Calculated properties

crystal  symmetry  case  functional  remark  result
Zn5Pd4Zr  P4/mmm  -  DFT (PBEsol)  -  density of states within about 0.2 eV of the Fermi energy 0.412 states/eV per atom
Ir2YP2  -  (100)-oriented film, approximately 8 Å thick, indexed in the ordered unit cell, with Pt on the outermost Ir sites  HSE06 hybrid DFT  -  density of states within about 0.2 eV of the Fermi energy 0.448 states/eV per atom
CoV7  I4/mmm  (100) slab, film 4.1 angstroms in thickness  HSE12s  -  density of states within about 0.2 eV of the Fermi energy 1.107 states/eV per atom
SrIr2Ge2  I4/mmm  (100) surface, 6.3 Å film  r²SCAN+SOC  doubtful  density of states within about 0.2 eV of the Fermi energy 0.481 states/eV per atom
Cu3Ca2O5  Cmmm  (100) slab, film 7.7 angstroms in thickness  r2SCAN meta-GGA  -  density of states within about 0.2 eV of the Fermi energy 0.576 states/eV per atom
Zr2Ni2Sb  P4/mbm  -  HSEsol  -  density of states within about 0.2 eV of the Fermi energy 0.313 states/eV per atom
MoRuIrO6  P3m1  -  r²SCAN+rVV10  -  density of states within about 0.2 eV of the Fermi energy 0.252 states/eV per atom; spin polarization ratio near the Fermi energy 9.11 %; maximum atom-resolved spin moment 1.365 μB
PdSc2Si2  P4/mbm  (100) slab, film 6.3 angstroms in thickness  DFT (PBEsol)  -  density of states within about 0.2 eV of the Fermi energy 0.754 states/eV per atom
Zn3NiY  P2_1/m  (010) slab, film 6.0 angstroms in thickness  HSE12s  -  density of states within about 0.2 eV of the Fermi energy 0.408 states/eV per atom
Mo3WTa2N4  P4mm  (110) slab, film 6.4 angstroms in thickness  r²SCAN+SOC  -  density of states within about 0.2 eV of the Fermi energy 0.446 states/eV per atom
B2 CuBe  -  (110) slab, film 15.1 angstroms in thickness  TM  doubtful: the cell isn't fully relaxed  density of states within about 0.2 eV of the Fermi energy 0.300 states/eV per atom
ScAu3  Pmmn  -  TM  -  density of states within about 0.2 eV of the Fermi energy 0.407 states/eV per atom
Ga5Mn2  -  (100)-oriented film, ~9 Å thick, outermost Ga replaced by Al  HSE06 hybrid DFT  -  density of states within about 0.2 eV of the Fermi energy 0.341 states/eV per atom; spin polarization ratio near the Fermi energy -23.22 %; maximum atom-resolved spin moment 3.842 μB
AgPdZr  P6_3/mmc  (11-20) slab, film 4.7 angstroms in thickness  DFT (PBEsol)  -  density of states within about 0.2 eV of the Fermi energy 0.815 states/eV per atom
Hf3Si2  P4/mbm  -  HSE06 hybrid DFT  -  density of states within about 0.2 eV of the Fermi energy 0.486 states/eV per atom
K2AlF6  P-3m1  (10-10) surface, 9.7 Å film  HSE06 hybrid DFT  doubtful: a missing or small moment may come from starting with too little spin, or none  density of states within about 0.2 eV of the Fermi energy 0.736 states/eV per atom